Computed values

[r2SCAN meta-GGA] UNi4Zn (space group F-43m), +1.6% biaxial strain in the (001) plane: volume = 13.2 Å³/atom
[r2SCAN meta-GGA] monoclinic GaAl7P2As6 (space group Pm, no. 6) (remark: doubtful): effective mass of electrons = 0.33 mₑ
[EAM (force field)] trigonal CuPdAu7 (space group P312, no. 149): volume = 16.2 Å³/atom
[HSE06 hybrid DFT] monoclinic SnMo2S4Te2 (space group Cm, no. 8) (remark: doubtful): calculated energy band gap = 0.45 eV
[DFT (PBEsol)] Fe6AlGe2 (space group P-62m): C13 = 138.9 GPa, C33 = 210.7 GPa, C44 = 32.99 GPa, largest single-site spin moment (m_max) = 2.169 μ_B, Poisson's ratio νH in the Hill approximation = 0.385, longitudinal sound velocity vl (polycrystalline) = 5.366 km/s
[PET-OMAD-S+D3(BJ) (machine-learned potential)] GaAl4AsSb4 (space group Imm2), at 3 GPa: volume = 25.6 Å³/atom
[DFT (PBEsol)] FeMn2Si2 (space group Immm): electronic density of states near the Fermi level (within about 0.2 eV) = 0.748 states/eV per atom, DOS spin polarization near EF = -17.71 %, shear modulus (VRH average) = 81.26 GPa, E_Hill = 209.9 GPa, largest single-site spin moment (m_max) = 2.347 μ_B, Poisson's ratio νH in the Hill approximation = 0.291
[PBEsol+SOC] trigonal Mn2GeBr6 (space group P-31c, no. 163): magnetic moment per atom = 1.11 Bohr magnetons per atom
[rVV10] monoclinic NbMnSe5 (space group P2_1/m, no. 11) (remark: not the ground state): calculated energy band gap = 0.00 eV
[HSE06 hybrid DFT] tetragonal Pb2HfO4 (space group I4/mmm, no. 139), at 15 GPa: a-axis lattice constant = 3.982 Å, c = 12.45 Å, mass per unit volume = 11.06 g/cm^3, mean distance to the closest neighbouring atom = 2.094 Å, mean distance between the Pb site and its first-shell neighbors = 2.277 Å
[GFN1-xTB (tight binding)] monoclinic Ga6PAs5 (space group C2, no. 5), uniaxial strain ∥ [100]: +2%: E_strained − E_unstrained = 2.064 meV atom⁻¹, axial stress under uniaxial loading (tensile positive) = 1.404 GPa
[r2SCAN-L] rhombohedral CuIn2Bi (space group R3m, no. 160), +2.4% (0001) biaxial strain, out-of-plane dimension fixed: electronic density of states near the Fermi level (within about 0.2 eV) = 0.441 states/eV per atom, ⟨vF⟩ = 8.758 10⁵ m/s
[RS-DDH] cubic ScB3N4 (space group P-43m, no. 215): calculated energy band gap = 4.22 eV
[r2SCAN meta-GGA] Lu2MoWN6 (space group R3): median photon energy hν for optical transitions = 3.935 eV
[vdW-DF2] cubic Zn6NSbBi2 (space group Fm-3m, no. 225) (remark: doubtful): electronic density of states near the Fermi level (within about 0.2 eV) = 0.652 states/eV per atom
[DFT (PBEsol)] orthorhombic Zr3Mn2Cu (space group Cmmm, no. 65): formation energy from the elements = -0.09 eV/atom
[r2SCAN meta-GGA] tetragonal RhCo3Ni2Ga6 (space group I4/mmm, no. 139), (110)-plane biaxial strain: +1.5%: magnetic moment per atom = 0.28 Bohr magnetons per atom
[DFT (PBEsol)] tetragonal MnCu2NiTe4 (space group P-42m, no. 111): magnetic moment per atom = 0.00 Bohr magnetons per atom
[SevenNet-0 (machine-learned potential)] orthorhombic TaNi2B4 (space group Immm, no. 71): volume = 8.9 Å³/atom
[r2SCAN+D3(BJ)] tetragonal Ag3BiGa2Se6 (space group I-4, no. 82), lattice fixed to that of Ag3InGa2Se6: calculated energy band gap = 1.29 eV
[rev-vdW-DF2] rhombohedral Na2Ga2S3Se (space group R3m, no. 160): volume = 25.8 Å³/atom
[r2SCAN meta-GGA] rhombohedral Ta2Co3NiSi6 (space group R3m, no. 160), at 6 GPa: volume = 13.4 Å³/atom
[N12] dimorphite (tetraarsenic trisulfide), at 0.5 GPa: effective mass of electrons = 1.03 mₑ
[DFT (PBEsol)] tetragonal Pb5S2SeTe2 (space group I4mm, no. 107), at 2 GPa: volume = 28.5 Å³/atom